hybrid DFT (HSE06) predicts that an O self-interstitial in monoclinic Ga2O3 (charge +1, spin 1/2, about C1 symmetry, nucleus: Ga with 6 O at 1.92 to 2.06 Å, 2.94 Å from the atom with the most spin) (remark: the isotropic part lacks core polarization) has a smallest-magnitude principal value of the ⁶⁹Ga hyperfine tensor of -19.0 MHz, a ⁶⁹Ga principal hyperfine coupling constant (second largest in magnitude) of -19.2 MHz and a ⁶⁹Ga principal hyperfine coupling constant (largest in magnitude) of -19.4 MHz.
hybrid DFT (HSE06) gives Ni on Ga's site in wurtzite GaN (space group P63mc) (charge -1, spin 1, about C1 symmetry, nucleus: Ga with 4 N at 1.90 to 1.96 Å, 3.21 Å from the atom with the most spin) (remark: the isotropic part lacks core polarization) a smallest-magnitude principal value of the ⁶⁹Ga hyperfine tensor of -8.41 MHz, a ⁶⁹Ga principal hyperfine coupling constant (second largest in magnitude) of -10.2 MHz and a ⁶⁹Ga principal hyperfine coupling constant (largest in magnitude) of -10.5 MHz.